{"formula": "CrF7Y", "sg": "P21/c", "xc": "r²SCAN+U", "site-projected magnetic moment of Cr [μ_B]": 1.62}
{"formula": "CrLi4O6Pa", "sg": "C2", "xc": "r²SCAN+U", "occupation n_2p per O atom": 4.9, "centre of gravity of the occupied O 2p states with respect to the top of the valence band [eV]": -2.80}
{"formula": "Rb2RhBr2F4", "sg": "I4/mmm", "xc": "r²SCAN", "V/N [Å³/atom]": 22.4}
{"formula": "CeCs2O12W3", "sg": "R-3m", "xc": "r²SCAN", "occupation n_5d per W atom": 3.0, "centre of gravity of the occupied W 5d states with respect to the top of the valence band [eV]": -4.36, "occupation n_2p per O atom": 4.8, "centre of gravity of the occupied O 2p states with respect to the top of the valence band [eV]": -2.39}
{"formula": "Ge3La10Sb3", "sg": "P-62m", "xc": "r²SCAN", "plasma frequency [eV]": 2.12, "rms Fermi velocity ⟨v_F²⟩^(1/2) [×10⁵ m/s]": 2.79, "product of resistivity and mean free path [×10⁻¹⁶ Ω m²]": 36.6, "ωp,min [eV]": 1.87, "largest principal value of ωp [eV]": 2.54, "product of resistivity and electron mean free path along the most favourable axis [×10⁻¹⁶ Ω m²]": 29.1}
{"formula": "Be5Co", "sg": "F-43m", "xc": "r²SCAN", "bulk elastic modulus [GPa]": 154}
{"formula": "CdCuO2Rb", "sg": "P2/c", "xc": "r²SCAN shifted to the HSE06 gap", "threshold energy for direct absorption of 1 per micrometer [eV]": 3.25, "computed absorption onset energy minus bandgap [eV]": 0.49, "threshold energy for direct absorption of 10 per micrometer [eV]": 4.34, "direct-transition absorption coefficient α(589 nm) [per μm]": 0.00, "ideal PCE at 0.5 μm absorber thickness (direct transitions only) [%]": 2.4}
{"formula": "C10H14MgN4O8", "sg": "P-1", "xc": "r²SCAN+rVV10", "me* [m₀]": 3.90}
{"formula": "Pd6Pt5Rh", "sg": "Immm", "xc": "r²SCAN", "magnitude of ms(Rh) with SOC [μ_B]": 1.03, "magnitude of ms(Pd) with SOC [μ_B]": 0.27, "magnitude of ms(Pt) with SOC [μ_B]": 0.25, "total spin magnetic moment with spin-orbit coupling [μB per formula unit]": 3.77}
{"formula": "F11SrTi2", "sg": "P-1", "xc": "r²SCAN", "V/N [Å³/atom]": 14.5}
{"formula": "TlGaO2", "sg": "Ima2", "xc": "r²SCAN + SOC", "spin-splitting energy ΔE (VB) [meV]": 7, "spin splitting of the conduction band [meV]": 120}
{"formula": "Sc4CoBi", "sg": "C2/c", "xc": "r²SCAN", "N(EF) including spin-orbit coupling [per eV per atom]": 0.49}
{"formula": "Ca2IN2", "sg": "C2/c", "xc": "r²SCAN shifted to the HSE06 gap", "nb(589 nm)": 2.12, "RI at 589 nm (8° from the c axis)": 1.98, "n(589 nm) nearly ⊥ bc": 2.27}
{"formula": "As2La2Ni", "sg": "P63/mmc", "xc": "r²SCAN", "CIE L*": 70, "redness (a*)": 3, "CIE b*": 10, "C*": 10}
{"formula": "AgAlAuMg", "sg": "F-43m", "xc": "r²SCAN", "ε2 at 0.5 eV excluding the intraband (Drude) term": 46, "ε2 at 0.75 eV excluding the intraband (Drude) term": 22, "ε2 at 1 eV excluding the intraband (Drude) term": 7.8, "ε2 at 1.25 eV excluding the intraband (Drude) term": 5.4, "ε2 at 1.5 eV excluding the intraband (Drude) term": 8.1, "ε2 at 2 eV excluding the intraband (Drude) term": 31}
{"formula": "ZnNiAl4O8", "sg": "R3m", "xc": "r²SCAN+U", "Pugh's ratio B/G": 2.57, "vl [km s⁻¹]": 8.43, "vt [km s⁻¹]": 4.27, "average sound velocity [km s⁻¹]": 4.78, "characteristic Debye temperature Θ [K]": 674, "minimal lattice thermal conductivity (k_min) [W/(m K)]": 2.1}
{"formula": "Ge2Sc5Sn2", "sg": "Cmce", "xc": "r²SCAN", "absorption cross section per unit volume of a small sphere in water from 400 to 700 nm [μm²/μm³]": 15, "absorption cross section per unit volume of a small sphere in water from 700 to 1350 nm [μm²/μm³]": 6.3}
{"formula": "CoFeO8P2", "sg": "P1", "xc": "r²SCAN+U shifted to the HSE06 gap", "refractive index in the long-wavelength limit": 2.08, "high-frequency dielectric constant": 4.33, "real refractive index (589 nm)": 2.15, "long-wavelength birefringence": 0.059, "optical anisotropy Δn (589 nm)": 0.505, "threshold energy for direct absorption of 1 per micrometer [eV]": 1.80}
{"formula": "La4N5Y", "sg": "I4", "xc": "r²SCAN shifted to the HSE06 gap", "refractive index in the long-wavelength limit": 2.87, "high-frequency dielectric constant": 8.23, "real refractive index (589 nm)": 3.24, "long-wavelength birefringence": 0.285, "optical anisotropy Δn (589 nm)": 0.275, "threshold energy for direct absorption of 1 per micrometer [eV]": 1.03}
{"formula": "MgO6SnTe", "sg": "P-31c", "xc": "r²SCAN", "effective hole mass parallel to the ab plane [m₀]": 16, "mh* (∥ c) [m₀]": 2.2}
{"formula": "CrRh3Zn2", "sg": "Cmmm", "xc": "r²SCAN", "occupation n_3d per Cr atom": 4.8, "band center ε_3d − EF of occupied Cr states [eV]": -2.22, "occupation n_4d per Rh atom": 8.5, "band center ε_4d − EF of occupied Rh states [eV]": -2.51, "occupation n_3d per Zn atom": 10, "band center ε_3d − EF of occupied Zn states [eV]": -6.92}
{"formula": "Cu3Pt2Sc4", "sg": "P-3m1", "xc": "r²SCAN", "occupation n_3d per Sc atom": 1.9, "band center ε_3d − EF of occupied Sc states [eV]": -2.39, "occupation n_5d per Pt atom": 9.0, "band center ε_5d − EF of occupied Pt states [eV]": -4.04, "occupation n_3d per Cu atom": 9.7, "band center ε_3d − EF of occupied Cu states [eV]": -3.03}
{"formula": "CsRbCdCl4", "sg": "I4mm", "xc": "r²SCAN+rVV10", "density of states effective mass for electrons [m₀]": 0.52, "effective DOS Nc (T = 300 K) [per cm³]": 9.5e+18, "energy separation to the next conduction band [eV]": 2.00, "mh* [m₀]": 1.7, "hole density-of-states effective mass [m₀]": 3.9, "Nv at 300 K [per cm³]": 1.9e+20}
{"formula": "CsPt2S3", "sg": "R-3m", "xc": "r²SCAN+rVV10", "C11 [GPa]": 96.7, "C12 [GPa]": 34.5, "C13 [GPa]": 20.4, "C33 [GPa]": 42.8, "C44 [GPa]": 10.1, "C14 [GPa]": -2.5}